Simulation summary

According to HSE06-D3(BJ)//r2SCAN+rVV10, the etch step Br2(g) → Br (on a further H) + Br (on a further Si), with the surface's Si-Si and Si-H parted, which frees HBr (the first reaction of Br2 near the Si-Si back bond of (*Si)2SiBr2; once the site has reacted with 1 HBr) on Si(111) with a full layer of H, one on each top Si atom (1.15 nm² cell) (remark: not checked against measurements) has an E_ads before reaction (negative = bound) of -0.46 eV and a ΔE from the separated reactants to the product of -0.18 eV.